crystal; symmetry; case; functional; remark; result
wz-AlN:Mg,Si with 8.33% Mg and 8.33% Si as percentages of all cation sites; -; (0001) film, +3% biaxial strain, Al40Mg4Si4N48 SQS cell, homogeneous polarization switching via the h-BN-like structure; r2SCAN+rVV10; "this method missed its lab check; real films switch at far lower fields"; "Ec,int from the path's maximum slope, forward direction 24.3 MV/cm; Ec (intrinsic, max. path slope, backward) 24.4 MV/cm"
SiC; P63mc, hexagonal; Sn substituting for Si at an a-type threading edge dislocation (TED), 4H, Burgers vector b = 1/3⟨11-20⟩, dislocation line ∥ [0001], (1-100) glide plane, most stable core found, one defect every 10.1 Å along the dislocation; HSE06 on r2SCAN geometries; not checked against measurements; "equilibrium charge state q at the dislocation core for EF = E_VBM + Eg/2 0.00 e; ground-state charge of the defect in bulk material away from the dislocation, EF at the middle of the band gap 0.00 e"
In-Ga-Zn oxide (amorphous, 1:3:6 metal atomic ratio); -; "Zn atom (neighbours O at 1.90, 1.92, 1.99 and 2.08 Å; nearest metal Zn at 2.83 Å), defect-free, melt-quenched sample 5"; r2SCAN ΔSCF; "not checked against measurements; a learned potential made the glass"; Zn 2p core-level shift (CLS) from the mean Zn binding energy in the pristine film -0.04 eV
ZnTe; -; Zn-site As, N_defect = 1e20 cm^-3, charge state +1, free-carrier scattering omitted; HSE06 (partly with r2SCAN force constants) + T-matrix and Boltzmann transport; "the same calculation in r2SCAN missed its lab check on dopants that give free carriers; the defect's scattering is probably a little low; from a small supercell, whose images affect the defect strongly"; κ_lat at 300 K with the defect modeled as a pure force-constant perturbation 8.19 W m-1 K-1
amorphous SiO2 with a surface OH concentration of 4.1 per nm²; -; "reaction O-H* + O-TiI3* → (O)2TiI2* + HI (later ligand exchange; following O-H* + TiI4 → O-TiI3* + HI; the grafted Ti is bonded to one O and one OH of the surface), 1.45 nm² surface cell"; transition-state theory on r2SCAN+rVV10; "this method missed its lab check on barriers; one patch of a glass that a learned potential made"; "log10 of the rate coefficient for crossing the barrier, in s⁻¹, at 100 °C 6.5; log10 of the rate coefficient for crossing the barrier, in s⁻¹, at 200 °C 7.6; log10 of the rate coefficient for crossing the barrier, in s⁻¹, at 300 °C 8.4; log10 of the rate coefficient for crossing the barrier, in s⁻¹, at 400 °C 8.9"
diamond cubic Si; Fd-3m; In on Si's site next to Pt on Si's site, in its lowest form at each charge; HSE06; -; "relaxation volume of the defect with charge 0 10.3 Å³; (dE_f/dε_∥)_min over orientations, (001) biaxial strain, tension positive, q = 0 -120 meV/%; (dE_f/dε_∥)_max over orientations, (001) biaxial strain, tension positive, q = 0 -59 meV/%; lowest slope of formation energy vs. tensile strain among defect orientations, uniaxial stress along [110], charge 0 -111 meV/%; rate of change of the formation energy with uniaxial-stress tensile strain along [110], q = 0, highest value over orientations -1 meV/%"
interstitial H in amorphous In-Zn oxide (In:Zn = 5:1); -; mean over sites; HISS; "a learned potential made the glass; not checked against measurements; some of its traps are shallow in r2SCAN, and may ionise in a larger cell"; ΔE(hydride → OH beside 2 trapped e⁻, q = -1) -0.30 eV
single Zn adatom at an A step (with a square microfacet) of Pd(111); -; -; PBEsol; the same calculation in r2SCAN+rVV10 missed its lab check on metal adatoms; adsorption energy at the step foot, relative to the free atom (negative = bound) -2.980 eV